First-principles data

When barium on the silicon site in 4H-SiC (2a site, CN = 4 (C), d_avg = 1.88 Å) is calculated with DD-RSH-CAM, the distance from the Ba atom to its nearest neighbour, C (charge +2) is 2.39 Å, the displacement of the Ba atom from the lattice site (charge +2) is 0.01 Å, the distance from the Ba atom to its nearest neighbour, C (charge +1) is 2.39 Å, the displacement of the Ba atom from the lattice site (charge +1) is 0.11 Å, the distance from the Ba atom to its nearest neighbour, C (charge 0) is 2.38 Å and the displacement of the Ba atom from the lattice site (charge 0) is 0.15 Å. When the nitrogen-hydrogen pair (N_O–Hᵢ) in baddeleyite-type HfO₂ (3-fold Hf-coordinated O site, mean distance 2.08 Å, total magnetic moment 0 μB for q = +2 and 1 μB for q = +1) is calculated with DFT-r2SCAN (remark: one charge is never the lowest (negative U); one vibration describes it poorly; the host also self-traps holes; such barriers missed their lab check, and real ones can be far lower), the classical capture barrier from the configuration-coordinate curves (hole capture at charge +1) is 0.46 eV. When the reaction Mo((CH3)3CN)* → Mo(CH3C(CH2)(CH3)N)* + H* on Mo(321) is calculated with harmonic transition-state theory on r²SCAN+rVV10//rev-vdW-DF2 (remark: the same calculation in rev-vdW-DF2 missed its lab check on barriers), the log10 of the forward rate constant in s⁻¹ (200 °C) is 5.7, the log10 of the forward rate constant in s⁻¹ (300 °C) is 6.9, the log10 of the forward rate constant in s⁻¹ (400 °C) is 7.7 and the log10 of the backward rate constant in s⁻¹ (300 °C, per site at unit coverages) is 1.6. We ran optB88-vdW//r²SCAN+rVV10 on the reaction O-H* + MoCl5 → O-MoCl4* + HCl at a full inhibitor layer of aniline (bound by aniline + OH* → C6H6N* + H2O; 2.3 per nm²), less one molecule per cell, on hydroxylated m-ZrO₂(1̄11) with 4.5 × 10¹⁴ bridging OH/cm² (in-plane cell area 1.33 nm²) (remark: not checked against measurements; its electronic state is in doubt) and found that its transition-state energy (relative to the separated reactants) is -1.79 eV, its activation barrier (from the adsorbed state) is 0.60 eV and its shift of the transition-state energy by the inhibitor (inhibited less uninhibited surface, each at its best site) is 0.08 eV. We ran transition-state theory on ωB97M-V//r²SCAN+rVV10 on the reaction Ru(tmm)(CO)3 → Ru(tmm)(CO)2* + CO (Ru(tmm)(CO)3 = tricarbonyl(trimethylenemethane)ruthenium) at a full inhibitor layer of butylphosphonic acid (bound by BuPO3H2 + OH* → PC4H10O3* + H2O; 0.7 per nm²) on methylated a-SiO₂ representing SiOCH, with surface densities of 2.8 nm⁻² for Si-CH₃ and 1.4 nm⁻² for OH (supercell area 1.45 nm², p_gas = 10 Pa) (remark: not checked against measurements; one patch of a glass that a learned potential made; the slab may have a lower form; with estimated vibrations) and found that its log10 of the net rate per site in s⁻¹, ignoring competing reactions (150 °C) is -13.2, its log10 of the net rate per site in s⁻¹, ignoring competing reactions (250 °C) is -10.8 and its log10 of the net rate per site in s⁻¹, ignoring competing reactions (350 °C) is -9.1. We ran ωB97M-V//ωB97X-D3(BJ) on the homogeneous gas reaction in which IrCl₃ oxidatively adds H₂ to afford IrH₂Cl₃ (remark: this method missed its lab check on activation energies; a lower saddle may exist; strong spin-orbit coupling is left out) and found that its transition-state enthalpy at 298 K (relative to the separated reactants, triplet path, step 2 of 2) is -6.4 kJ/mol. We ran DFT-r2SCAN on an O atom (bonded to 4 In at 2.13 to 2.27 Å) in amorphous In-Zn-O with In:Zn = 2:1 (pristine, quenched model 1) (remark: such values missed their lab check; a learned potential made the glass; the sign means little, as η is near 1) and found that its quadrupole coupling C_Q of ¹⁷O is -3.49 MHz and its field-gradient asymmetry η is 0.96. We ran transition-state theory on HSE06-D3(BJ)//r²SCAN+rVV10 on the reaction OH* + aniline → NHPh* + H2O on silicon (100)-(2×1) surface in which every dimer carries one OH group and one hydrogen atom (OH always on the same side of the row) (supercell area 1.18 nm², p_gas = 10 Pa) (remark: not checked against measurements; with estimated vibrations) and found that its Arrhenius activation energy of desorption of the gaseous product (250 °C) is 0.56 eV and its log10 of the rate constant of desorption of the gaseous product in s⁻¹ (250 °C) is 11.3. When gaseous SiMeF3⁻ (doublet, anion of: trifluoro(methyl)silane) is calculated with ωB97X-D3(BJ) (remark: the ion is at best metastable), the Si-C distance is 1.901 Å, the shortest Si-F distance (center to ligand) is 1.655 Å, the longest Si-F distance (center to ligand) is 1.709 Å, the smallest C-Si-F angle is 96 degrees, the largest C-Si-F angle is 105 degrees and the smallest F-Si-F angle is 93 degrees. When Ga on In's site next to N on O's site in bixbyite In2O3 (space group Ia-3) (charge -1, on the In site with 6 O at 2.18 Å, atom: Ga with 1 N at 1.98 Å and 5 O at 2.09 to 2.11 Å, part of the defect) is calculated with PBEsol ΔSCF on r²SCAN geometries (remark: such values missed their lab check, which had only other elements), the core-level Ga 2p binding-energy shift (relative to Ga on In's site at charge 0) is -0.63 eV. When the reaction Ru(tmm)(CO)3 → Ru(tmm)(CO)2* + CO (Ru(tmm)(CO)3 = tricarbonyl(trimethylenemethane)ruthenium) at a full inhibitor layer of hexafluoroacetylacetone (enol) (bound by Hhfac + NH2* → C5HO2F6* + NH3; 1.7 per nm²) on a-Si₃N₄ surface bearing 4.3 NH₂ groups and 4.3 NH groups per nm² (in-plane cell area 1.16 nm²) is calculated with optB88-vdW//r²SCAN+rVV10 (remark: not checked against measurements; an unconfirmed saddle; its edge-sharing tetrahedra may be unusually reactive; one patch of a glass that a learned potential made; the slab has a lower form), the transition-state energy (relative to the separated reactants) is 1.73 eV, the activation barrier (from the adsorbed state) is 2.42 eV and the shift of the transition-state energy by the inhibitor (inhibited less uninhibited surface, each at its best site) is 1.02 eV. When an O atom (bonded to 3 Ga; 2.66 Å from the defect) at interstitial H (charge +1; as a hydroxyl; nearest metals Ga at 2.3 Å, Ga at 2.6 Å, In at 2.8 Å, In at 3.1 Å and In at 3.1 Å) in InGaZnO₄ (amorphous, quench rate = 3 K/ps) is calculated with DFT-r2SCAN (remark: not checked against measurements; a learned potential made the glass; without the cell's charged background, about 0.2 eV higher per unit of positive charge; with the core hole its sign may differ), the initial-state O 1s binding-energy shift (relative to its element's mean in the defect-free film) is 0.47 eV and the initial-state O 1s binding-energy shift (relative to the same atom without the defect) is 0.14 eV. We ran ωB97M-V without VV10//ωB97X-D3(BJ) on gaseous RhCp(py) (name: (cyclopentadienyl)(pyridine)rhodium) and found that its dipole moment is 2.80 D. We ran transition-state theory on rev-vdW-DF2//r²SCAN+rVV10 on the reaction HfCp(NMe2)3 → Hf(C5H5)(NMe2)2* + NMe2* (HfCp(NMe2)3 = (cyclopentadienyl)tris(dimethylamido)hafnium) at a full inhibitor layer of 3-hexyne (bound by hexyne → C6H9* + ½ H2; 3.2 per nm²), less one molecule per cell, on clean ruthenium (0001) surface (supercell area 1.57 nm², p_gas = 10 Pa) (remark: not checked against measurements; the product can fall back, so it assumes a further step that takes 1 s; with estimated vibrations) and found that its log10 of the net rate per site in s⁻¹, ignoring competing reactions (150 °C) is -31.8, its log10 of the net rate per site in s⁻¹, ignoring competing reactions (250 °C) is -29.6 and its log10 of the net rate per site in s⁻¹, ignoring competing reactions (350 °C) is -28.1. When NH₂NH* → NH₂N* + H* on Ir(111) is calculated with harmonic transition-state theory on optB88-vdW//rev-vdW-DF2 (remark: the same calculation in rev-vdW-DF2 missed its lab check on barriers), the log10 of the forward rate constant in s⁻¹ (200 °C) is 1.5, the log10 of the forward rate constant in s⁻¹ (300 °C) is 3.6, the log10 of the forward rate constant in s⁻¹ (400 °C) is 5.1 and the log10 of the backward rate constant in s⁻¹ (300 °C, per site at unit coverages) is 2.7. We ran r²SCAN+rVV10 + harmonic transition-state theory on rescaled rev-vdW-DF2 geometries and vibrations on outward diffusion of H at the Al/Ir-terminated IrAl(110) surface (2.0 H atoms/nm², from its most stable site 2.15 to 4.3 Å deep to that up to 2.15 Å deep, no tunneling) (remark: not checked against measurements) and found that its log10 of the rate constant in s⁻¹ (200 °C) is 10.0, its log10 of the rate constant in s⁻¹ (300 °C) is 10.5 and its log10 of the rate constant in s⁻¹ (400 °C) is 10.9. When CHCHO_ads on tungsten (110) is calculated with optB88-vdW//rev-vdW-DF2 (remark: the same calculation in rev-vdW-DF2 missed its lab check), the formation energy (against CH4(g), H2O(g) and H2(g)) is 0.80 eV. We ran ωB97M-V//r²SCAN+rVV10 on adsorbed CO₂ on an unsupported MoS₂ monolayer (not dissociated, surface concentration 0.72E14 cm-2) (remark: not checked against measurements) and found that its adsorption energy (negative if bound) is -0.20 eV. We ran HSE06-D3(BJ)//r²SCAN+rVV10 on the reaction SiH4(g) → SiH3* + H* (dissociative adsorption; SiH3 goes to the Al adatom and H to the Al rest atom) at an adatom and the nearest rest atom (bare Al and bare Al) on clean 2×2-reconstructed AlN(0001) with aluminum adatoms (A_cell = 1.00 nm²) (remark: r2SCAN+rVV10 missed its lab check on barriers; other bonds change too; the product isn't quite the equation's) and found that its reverse barrier (from an intermediate) is 1.26 eV. We ran r²SCAN with half a core hole on an O atom (of a hydroxyl; neighbours Ga at 1.91 Å (which has 5 O), In at 2.23 Å (6 O), Zn at 2.24 Å (6 O); H at 0.994 Å; 0.99 Å from the defect) at interstitial H (charge +1; as a hydroxyl; nearest metals Ga at 2.3 Å, Zn at 2.5 Å, In at 2.6 Å, In at 2.9 Å and Ga at 2.9 Å) in a-InGaZnO (In:Ga:Zn = 1:3:6) (remark: such values missed their lab check; a learned potential made the glass) and found that its shift of the onset of the O K-edge absorption (relative to the same atom without the defect) is 2.16 eV and its shift of the centroid of the O K-edge absorption (relative to the same atom without the defect) is 1.62 eV. When PF₃* → PF₂* + F* on Rh(111) is calculated with harmonic transition-state theory on RPBE//rev-vdW-DF2, the log10 of the forward rate constant in s⁻¹ (200 °C) is 0.5, the log10 of the forward rate constant in s⁻¹ (300 °C) is 2.7, the log10 of the forward rate constant in s⁻¹ (400 °C) is 4.2, the log10 of the backward rate constant in s⁻¹ (300 °C, per site at unit coverages) is 7.5 and the log10 of the reaction probability per collision from the gas (300 °C) is -4.1. We ran PBEsol (partly with r²SCAN force constants) + T-matrix and Boltzmann transport on hydrogen on the oxygen site in corundum-type Ga₂O₃ (q = +1, defect density 1×10²⁰ cm⁻³, without phonon-carrier scattering, orientational average) (remark: the same calculation in r2SCAN missed its lab check on dopants that give free carriers; the defect's scattering is probably a little low) and found that its lattice thermal conductivity at 200 K is 23.4 W/(m K), its lattice thermal conductivity at 400 K is 10.4 W/(m K) and its lattice thermal conductivity at 600 K is 6.86 W/(m K). When an In atom (bonded to 6 O; 3.18 Å from the defect) at an O vacancy holding one H (charge -1; as H on metal; the missing O was bonded to 1 In, 2 Ga and 1 Zn; nearest metals Ga at 1.8 Å, In at 2.0 Å, In at 2.2 Å, Zn at 2.5 Å and In at 3.2 Å) in a-InGaZnO (In:Ga:Zn = 1:2:1) is calculated with DFT-r2SCAN (remark: not checked against measurements; a learned potential made the glass; the structure isn't a minimum in HSE06; metals trap two of the electrons, and in HSE06 such forms are almost never as stable as charge +1; without the cell's charged background, about 0.2 eV higher per unit of positive charge; with the core hole its sign may differ), the initial-state In 1s binding-energy shift (relative to its element's mean in the defect-free film) is 0.07 eV and the initial-state In 1s binding-energy shift (relative to the same atom without the defect) is 0.13 eV. We ran transition-state theory on rev-vdW-DF2//r²SCAN+rVV10 on the reaction [C6H6N]* + Ru(EtCp)2 → EtCp* + [C6H6N]Ru(EtCp) (Ru(EtCp)2 = bis(ethylcyclopentadienyl)ruthenium) at a full inhibitor layer of aniline (bound by aniline + OH* → C6H6N* + H2O; 4.2 per nm²), less one molecule per cell, on model native oxide of Cu: Cu₂O(100), bridging OH coverage 5.6 per nm² (supercell area 1.43 nm², p_gas = 10 Pa) (remark: not checked against measurements; a surface atom is drawn up, over an unknown barrier; from a constrained structure, not a true saddle; the final products' energy is unknown; with estimated vibrations) and found that its log10 of the net rate per site in s⁻¹, ignoring competing reactions (150 °C) is -52.2, its log10 of the net rate per site in s⁻¹, ignoring competing reactions (250 °C) is -42.6 and its log10 of the net rate per site in s⁻¹, ignoring competing reactions (350 °C) is -36.0.